Calculated properties

Crystal	Space group	Case	Method	Result
triclinic (C₁₆H₁₇ONTe)(C₁₆H₁₇O₂N)	P1, #1	(100) slab	r²SCAN+D4	surface energy γ 0.11 J m-2
Cu16Zn8Sn7AsPTe7Se24	Cm	-	HSEsol	enthalpy of formation -0.43 eV atom⁻¹
Mg2P2Se6	R-3	interstitial H	the study of a defect in DD-RSH-CAM (with r²SCAN+rVV10's lattice and size correction)	acceptor charge transition level (CTL) of the defect above E_V in DD-RSH-CAM 1.72 eV; DD-RSH-CAM energy separation between the deepest defect level and the nearer of the VBM and CBM 1.72 eV; interstitial H donor level below the CBM (DD-RSH-CAM) 1.81 eV; H⁺ interstitial formation energy for E_F at the top of the valence band (DD-RSH-CAM, chemical potential set by H₂ gas) 0.11 eV
monoclinic Mg₆NbSb₂N₉	C2/m, #12	-	the study of doping limits (r²SCAN+rVV10, against HSE06's band edges)	p-type doping limit above the VBM 0.92 eV; n-type doping limit (E_CBM − E_F) 1.37 eV; doping limit (lesser of n-type and p-type) 0.92 eV
orthorhombic CdZn₃In₂Al₂As₄S₄	Cmm2, #35	-	r2SCAN	mean atomic volume 23.2 Å³/atom
orthorhombic Co₄Ge₃As (210)	Pmn2₁, #31	-	r2SCAN	surface energy γ 1.46 J m-2
cubic Mg₃Pd₄Sb (magnesium palladium antimonide)	Im3̄m, #229	-	OFR2	enthalpy of formation -0.63 eV atom⁻¹
orthorhombic AcTaO₄ (actinium tantalum oxide)	Pnma, #62	(001) slab	r²SCAN+rVV10	VBM depth below vacuum 6.72 eV
tetragonal Tl₂Cu₇Mg₁₆Al₇Se₃₂	P4̄2m, #111	-	r²SCANh	calculated bandgap 1.38 eV
cubic Ti-Fe-Co compound Ti₂FeCo (211)	Fm3̄m, #225	-	r2SCAN	surface energy γ 2.66 J m-2
hexagonal Hf-Al compound Hf₂Al	P6₃/mmc, #194	neutral Hf vacancy, Hf-rich limit	r2SCAN	defect formation enthalpy ΔH_f 2.27 eV
monoclinic CsZr₃Se₆ (cesium zirconium selenide)	Cm, #8	-	r2SCAN	mean atomic volume 33.9 Å³/atom